First-principles data

carbon disulfide (space group Cmce), at 0.5 gigapascals
functional: r2SCAN+D3(BJ)
mean atomic volume: 24.1 Å³ per atom

SnReMoS6 (space group P3m1)
functional: LDA
DOS near E_F (about ±0.2 eV): 0.567 states/eV per atom
spin polarization around the Fermi energy: 25.95 %
maximum site-projected spin moment: 0.423 μB

ilmenite-type zinc metastannate, under uniaxial strain of -2% in the [0001] direction
functional: GGA-PBEsol
harmonic average of the effective mass of holes over crystal directions: 2.692 mₑ
E_strain: 2.552 meV/atom
uniaxial stress (tension positive): -3.372 GPa

RuNi3Cu4 (space group P-4m2)
functional: PBEsol+DMFT
largest long-lived d-shell local moment in the paramagnetic state: 0.557 μB
largest equal-time local magnetic moment of any d shell: 1.558 μB
quasiparticle mass enhancement factor m*/m_b: 1.649

Ba8InN4 (space group R-3m)
functional: BLYP
mean atomic volume: 37.1 Å³ per atom

PtFe15 (space group Pm-3m)
functional: MEAM (force field)
mean atomic volume: 11.9 Å³ per atom

Hg4ZnSe2Te3 (space group R3m), +3% shear strain between [0001] and [1-100]
functional: GGA-PBEsol
computed E_gap: 0.00 eV

Cs4ZnCdSb2H2 (space group Pm), under uniaxial strain of -0.5% in the [001] direction
functional: GGA-PBEsol
remark: doubtful
harmonic average of the effective mass of holes over crystal directions: 0.392 mₑ

MgCd4O5 (space group I4/m), under uniaxial strain of +2% in the [100] direction
functional: HSE
cell parameter along the c axis: 4.605 angstrom
volumetric mass density: 7.325 g/cm3
average nearest-neighbor distance: 2.231 angstrom
minimum first-shell distance around Mg: 2.152 angstrom
longest Mg bond length in the first coordination shell: 2.302 angstrom
average strain perpendicular to the loading direction: -0.634 %

Sc5Co4Sb (space group P4/mmm), spin-restricted
functional: GGA-PBEsol
mean atomic volume: 16.1 Å³ per atom

Ba2Cu2Cr2TeS5 (space group Pm)
functional: PBEsol+SOC
maximum site-projected spin moment: 2.981 μB
max. abs. orbital moment on a single atom: 0.019 μB

NbIr2Co (space group Ama2)
functional: rMS-RPBEl
mean atomic volume: 13.8 Å³ per atom

YFeB (space group P4/nmm), biaxially strained by +2% in the (001) plane
functional: PBEsol+SOC
remark: doubtful
magnetization M: 0.04 μB per atom

W3MoSi8 (space group Cmmm), biaxially strained by +3.6% in the (010) plane
functional: r²SCAN
cell length a: 6.658 angstrom
b lattice parameter: 15.45 angstrom
cell parameter along the c axis: 3.326 angstrom
volumetric mass density: 8.467 g/cm3
average nearest-neighbor distance: 2.557 angstrom
minimum first-shell distance around Si: 2.536 angstrom

CrNiPd6 (space group P4/mmm)
functional: HSE
remark: not the ground state; doubtful
mean atomic volume: 14.7 Å³ per atom

krypton (space group Im-3m)
functional: HSE06+D3
CBM effective mass: 0.53 mₑ
observed: Kr (solid, Fm-3m): electron mass = 0.5 m_e (from Wannier series of methyl iodide impurity, impurity absorption spectra)

Ba2Au4InSi3 (space group P-4m2)
functional: LAK
mean atomic volume: 23.5 Å³ per atom

BiO2 (space group Fm-3m)
functional: GGA-PBEsol
enthalpy of formation: -0.99 eV per atom

Nb3W6Mo2 (space group C2/m)
functional: PET-OMat-S (machine-learned potential)
mean atomic volume: 16.6 Å³ per atom

TiTaRh5Pt (space group Pmm2)
functional: PET-OMat-S (machine-learned potential)
enthalpy of formation: -0.68 eV per atom

MnSeTe (space group P3m1)
functional: rVV10
bulk modulus B: 38 GPa

Mg3Hg4Se7 (space group R3m), R3m order with 14% unlike pairs
functional: B3LYP+SOC
computed E_gap: 0.62 eV

Ag4Mg5Tl (space group P4/mmm), +3% biaxial strain in the (001) plane
functional: vdW-DF3-opt2
DOS near E_F (about ±0.2 eV): 0.318 states/eV per atom

CaPdS2O (space group Cmcm), on the lattice of SrPdS2O
functional: r²SCAN
average nearest-neighbor distance: 2.249 angstrom
mean Ca-site bond distance (CN = 2): 2.617 angstrom

RuPt3 (space group P4/nmm), at 10 gigapascals
functional: r²SCAN
DOS near E_F (about ±0.2 eV): 1.191 states/eV per atom

VReS4 (space group Cm), at 4 gigapascals
functional: HSE06+D3(BJ)
computed E_gap: 0.00 eV

NbPt3Se6Te2 (space group P3m1)
functional: SCAN+rVV10
enthalpy of formation: -0.56 eV per atom

FeRhPtNi (space group Pmmm)
functional: GGA-PBEsol
magnetization M: 1.19 μB per atom

Ag9Al5Cd (space group R3)
functional: PET-OMAD-S (machine-learned potential)
enthalpy of formation: 0.01 eV per atom

YLuAg4O8 (space group I-4)
functional: SevenNet-l3i5 (machine-learned potential)
lowest zone-centre optic mode frequency (negative when imaginary): 102.2 cm⁻¹

Ba4AsSe3 (space group Pm-3m)
functional: WC
bulk modulus B: 39 GPa

WPt7 (space group I4/mmm)
functional: MACE-MPA-0 (machine-learned potential)
mean atomic volume: 15.6 Å³ per atom